Computed values

wurtzite ZnO in P6₃mc, hexagonal, Li_Zn-Cu_Zn pair, charge -1, spin 1/2, about Cs symmetry, nucleus: Cu with 4 O at 1.86 to 2.02 Å, part of the defect and with the most spin | PBEsol on HSE06 geometries (remark: transition-metal guests' couplings missed their lab check; the orbital term is left out, and may be large) | dipolar ⁶³Cu hyperfine coupling A_dip (A∥ = A_iso + 2A_dip) 205 MHz
monoclinic HfO₂, Cuᵢ-La_Hf pair, charge -1, spin 1/2, about C1 symmetry, nucleus: Cu with 3 O at 1.94 to 2.23 Å and 4 Hf at 2.59 to 2.77 Å, part of the defect and with the most spin | HSE06 (remark: transition-metal guests' couplings missed their lab check; this charge is never the stable one; the orbital term is left out, and may be large) | dipolar ⁶³Cu hyperfine coupling A_dip (A∥ = A_iso + 2A_dip) 40.3 MHz